Calculated properties

* tetragonal BeGeSb2 (space group #122): r2SCAN+rVV10 and r2SCAN (remark: signs depend on the cell's orientation) piezoelectric strain coefficient (d14) -1.0 pC/N, piezoelectric strain coefficient (d36) -1.2 pC/N
* wurtz-kesterite ZnCu2SiS4, hole-type charge carriers: r2SCAN + SOC Seebeck coefficient at 600 K (doping 1e+18 per cm³) 718 μV/K, Seebeck coefficient at 600 K (doping 1e+19 per cm³) 520 μV/K, Seebeck coefficient at 600 K (doping 1e+20 per cm³) 326 μV/K, Seebeck coefficient at 600 K (doping 1e+21 per cm³) 152 μV/K